DFT results

Al3N2P (P3m1, trigonal), neutral lithium interstitial (Li(i)), 24-atom cell
functional: DFT (PBE)
electronic density of states near the Fermi level (within about 0.4 eV): 0.126 states/eV per atom

SnSiO4 (Pmn21, orthorhombic), (100) surface, 8.9 Å film
functional: PBE0@PBE
calculated VBM–CBM gap: 2.98 eV